Calculated properties

compound & system & theory & remark & leaving-group distance d(W–O_lg) at the attacked W [angstrom] & distance of the molecule's bromine atom from the attacked tungsten atom [angstrom] & distance of the transferred hydrogen atom from the molecule's bromine atom [angstrom] & internuclear distance r from the migrating H to the leaving-group O [angstrom] \\
\hline
a-WO$_3$ & reaction W-O + HBr → W-Br + H-O of one molecule with one W-O bond, post-reaction structure for a 1.91 Å scissile bond chosen as representative, where the attacked tungsten had 5 O ligands and the leaving oxygen bound 2 W at 108° to the bond & r2SCAN+rVV10 & a learned potential made the glass; its cells are open ones, with large voids; the attacked bond doesn't fully break & 2.15 & 2.57 & 2.60 & 0.98 \\